Simulation summary

BLYP run on monoclinic ZrLi2O3 (010) surface, film 9.1 angstroms in thickness (remark: doubtful: it includes the strain energy of another functional's geometry) finished: E_surf = 2.2 J m⁻²
r2SCAN+rVV10 run on MoO3-II [P2_1/m], freestanding sheet, 2 ML finished: calculated band gap E_g = 2.0 eV; vs measured: bulk MoO3 (α, orthorhombic, Pnma): optical gap 3.1 eV (powder, 298 K, approximate, UV-Vis diffuse reflectance)